scalar-relativistic ωB97M-V gives the Lu–Ir pair (neutral atoms, isolated) (ΔE = E_pair − ΣE_atom, lowest electronic state identified) (remark: not checked against measurements) an interaction energy (1 Å apart) of 266.6 eV.
PBE0-D3(BJ)//ωB97X-D3(BJ) predicts that the gas-phase dissociative electron attachment e⁻ + ZnMe(CH2SiMe3) → Zn(CH2SiMe3)⁻ + CH3 (remark: not checked against measurements) has a thermochemical threshold energy at 0 K of 2.01 eV.
r2SCAN meta-GGA predicts that N on O's site in amorphous In-Ga-Zn oxide (In:Ga:Zn = 2:1:1) (at an O site originally bonded to Zn at 1.99 Å, Zn at 2.02 Å, In at 2.15 Å, In at 2.17 Å, Fermi level at the conduction band minimum, against ½N2 and ½O2) (remark: a learned potential made the glass; not checked against measurements, and a related check on crystals missed; a single hole may be bound too weakly; one site in one model) has a formation energy (charge 0) of 4.76 eV.
ωB97X-D3(BJ) gives the transition state of the gas-phase oxygen transfer Ni(CO)3 + N2O → NiO(CO)3 + N2 (reaction path with spin multiplicity 3) a N-O distance (breaking bond) of 1.23 Å, a N-O Mayer bond order (breaking bond) of 1.56, a Ni-O distance (forming bond) of 3.35 Å and a Ni-O Mayer bond order (forming bond) of 0.04.
r2SCAN meta-GGA predicts that a perfect crystal of CsCl-type NiAl (pulled normal to (111) at 0 K with the lateral lattice held and no shear, in its smallest cell, which allows no slip, tension positive) has a normal stress (at 0% strain) of 0.1 GPa, a normal stress (at 3% strain) of 9.6 GPa, a normal stress (at 6% strain) of 16.5 GPa, a normal stress (at 9% strain) of 21.3 GPa, a normal stress (at 12% strain) of 24.8 GPa and a normal stress (at 15% strain) of 27.2 GPa.
rev-vdW-DF2//r2SCAN+rVV10 gives the reaction O-H* + HfI4 → O-HfI3* + HI at a full inhibitor layer of butylphosphonic acid (bound by BuPO3H2 + OH* → PC4H10O3* + H2O; 3.3 per nm²), less one molecule per cell, on amorphous HfO2 with 6.7 OH per 100 Å² of surface (A = 1.19 nm² per cell) (remark: not checked against measurements; from a constrained structure, not a true saddle; one patch of a glass that a learned potential made; the products lie above the transition state) a transition-state energy (relative to the separated reactants) of -0.36 eV and a shift of the transition-state energy by the inhibitor (inhibited less uninhibited surface, each at its best site) of 1.37 eV.
r2SCAN on HSE06 geometries gives Al_Ti in rutile titanium dioxide (charge 0, spin 1/2, about C1 symmetry, nucleus: Al with 6 O at 1.87 to 1.95 Å, part of the defect, 1.95 Å from the atom with the most spin) (remark: the isotropic part lacks core polarization) an isotropic ²⁷Al hyperfine coupling a of -18.6 MHz and an axial ²⁷Al hyperfine coupling b (A∥ = a + 2b) of 0.88 MHz.
DFT (PBEsol) predicts that F in hcp Ru at the symmetric tilt grain boundary with boundary plane (11-22) and rotation axis [1-100] (Γ = 1/0.95 atoms/nm²) (remark: only its sign in r2SCAN was checked against measurements) has a Rice-Wang change in the work of separation per solute atom (negative if embrittling) (solute left where the cleavage finds it) of -4.01 eV.